Computed values

TaW3S6Se2 (Pmm2), As substituting for Se, 1 in 4
functional: rev-vdW-DF2
substitution energy: 1.6 eV

AgCu$_{4}$Sn (No. 216), substitutional Cd on the Sn site (CdSn), 1 out of 4
functional: PBEsol
substitution energy: 0.3 eV

CuHfNS (No. 166), substitutional I on the S site (IS), 1 out of 8
functional: LDA
remark: doubtful: it includes the strain energy of another functional's geometry
substitution energy: 1.7 eV

TaW$_{4}$Mo (No. 11), substitutional Ti on the Ta site (TiTa), 1 out of 4
functional: MACE-MPA-0 (machine-learned potential)
substitution energy: -0.1 eV